First-principles data

orthorhombic Ge2TeSe (Pmc2_1); r²SCAN+D4; shear modulus 16 GPa; Young's modulus 39 GPa
cubic Sr6GeO8 (Fm-3m); r²SCAN; shear modulus 59 GPa; Young's modulus 146 GPa
NbNiSi (Pnma); r²SCAN; shear modulus 104 GPa; Young's modulus 270 GPa
hexagonal La12Ni23Rh36Pd (P-6m2); r²SCAN; shear modulus 72 GPa; Young's modulus 191 GPa
monoclinic bismuth tetroxide (C2/c); r²SCAN; shear modulus 46 GPa; Young's modulus 115 GPa
hexagonal Hf3Ni2Rh3B (P-62m); r²SCAN; shear modulus 106 GPa; Young's modulus 272 GPa
SiSeS (P21/c); r²SCAN+rVV10; shear modulus 11 GPa; Young's modulus 28 GPa
orthorhombic Mn2Co3Si (Cmmm); r²SCAN; shear modulus 123 GPa; Young's modulus 310 GPa
tetragonal Pd5PbSe2 (I4/mmm); r²SCAN; shear modulus 21 GPa; Young's modulus 52 GPa
tetragonal Cu2PS4 (I-42m); r²SCAN; shear modulus 17 GPa; Young's modulus 47 GPa
monoclinic In5As3S3 (Cm); r²SCAN; shear modulus 20 GPa; Young's modulus 51 GPa
BiW7(P2O7)8 (P-1); r²SCAN+U; shear modulus 41 GPa; Young's modulus 100 GPa
triclinic Y7NbSi8O28 (P1); r²SCAN; shear modulus 63 GPa; Young's modulus 166 GPa
trigonal cobalt(II) antimonate (P-31m); r²SCAN+U; shear modulus 66 GPa; Young's modulus 171 GPa
orthorhombic VMnP2 (Pmc2_1), no spin; r²SCAN; shear modulus 141 GPa; Young's modulus 340 GPa
monoclinic LiInTeSe (Cc); r²SCAN+rVV10; shear modulus 13 GPa; Young's modulus 35 GPa
monoclinic YCu2Te3 (C2/m); r²SCAN+rVV10; shear modulus 14 GPa; Young's modulus 37 GPa
triclinic In8Ru(PF6)7F6 (P-1); r²SCAN; shear modulus 4 GPa; Young's modulus 11 GPa
TiOsCu (P63/mmc); r²SCAN; shear modulus 108 GPa; Young's modulus 281 GPa
Ca8La8Fe8RhSn7O48 (P1); r²SCAN+U; shear modulus 80 GPa; Young's modulus 208 GPa
orthorhombic Ni3RhSi2 (Pmc2_1); r²SCAN; shear modulus 79 GPa; Young's modulus 211 GPa
triclinic Ba7ScW8O32 (P1); PBEsol; shear modulus 25 GPa; Young's modulus 65 GPa
cubic Mg3NiO4 (Pm-3m); r²SCAN; shear modulus 130 GPa; Young's modulus 314 GPa
cubic V3Co20B6 (Fm-3m); r²SCAN; shear modulus 117 GPa; Young's modulus 301 GPa